* ordered Mg0.25Cd0.5Hg0.25S [I-42m], phosphorus replacing sulfur, 1 in 16: r2SCAN+D3(BJ)-ATM (remark: doubtful) total magnetic moment per cell 0.332 μB, highest spin magnetic moment among all atomic sites 0.109 μB
* MgO3V [Cmcm]: MACE-MPA-0+D3(BJ) (machine-learned potential) bulk elastic modulus 105 GPa
* Au3V2 [P4/nmm]: DFT-HSE06 (remark: doubtful: the cells may be in different spin or electronic states, so their differences needn't come from the stated change) net spin moment 0.63 Bohr magnetons per atom
* A15 Mo3Sn [Pm-3n]: DFT-PBEsol volume 16.2 Å³/atom